Simulation summary

Formula	Case	Functional	Remark	Result
interface between SiO$_2$ and Si(111)	Si dangling bond (backed by three Si, a centre of the Pb family) near the interface, 1.1 Å into the Si from interface 1	TASK	one site in one model; the same calculation in HSE06 failed its lab check	(0/-1) charge transition level above the Si VBM 0.88 eV
missing silicon atom near the interface of pseudomorphic Si$_{0.5}$Ge$_{0.5}$ on Si(001)	3.5 Å into the Si0.5Ge0.5 from interface 1, at a site bonded to 2 Ge + 2 Si	HSE06	one site in one model; this method missed its lab check	(-1/-2) charge transition level above the Si VBM 1.02 eV; trap level depth E$_c$ − E$_t$ for the -1/-2 transition, relative to E$_c$ of silicon 0.11 eV
interstitial H near the interfaces of the HfO$_2$/SiO$_2$/Si(001) structure	6.5 Å into the Si from interface 1, the upper (001) face of Si against SiO2, bonded to 2 Si at charge +1, bonded to 1 Si at charge -1	HISS	one site in one model; a metastable level in HSE06; the same calculation in HSE06 missed its lab check	(0/-1) charge transition level above the Si VBM 0.97 eV
interstitial H near the Si(001)/Si$_4$O$_5$N$_2$ interface	1.9 Å into the amorphous Si4O5N2 from interface 2, bonded to 1 N at charge +1, bonded to 1 Si at charge -1	HISS	one site in one model; its depth differs with its charge; the same calculation in HSE06 missed its lab check	(+1/-1) charge transition level above the Si VBM 1.37 eV
silicon vacancy close to the Si(001)/Si$_3$N$_4$ interface	3.8 Å into the Si from interface 2, at a site bonded to 4 Si	r²SCAN	one site in one model; includes a wider rearrangement of the stack; the same calculation in HSE06 missed its lab check	(0/-1) charge transition level above the Si VBM 0.47 eV
an N vacancy near the interface of Si2N2O on Si(001)	0.4 Å into the Si from interface 2, at a site bonded to 3 Si	HISS	one site in one model; one charge is only metastable; the same calculation in HSE06 missed its lab check	(+1/0) charge transition level above the Si VBM 1.65 eV; (+1/-1) charge transition level above the Si VBM 1.50 eV
an O vacancy near the interface of Al2O3 on Si(001)	1.4 Å into the amorphous Al2O3 from interface 1, the upper (001) face of Si against Al2O3, at a site bonded to 2 Al + 1 Si	HISS	one site in one model; a nearby site is lower; a lower state of another sort isn't counted; the same calculation in HSE06 missed its lab check	(+1/0) charge transition level above the Si VBM 1.00 eV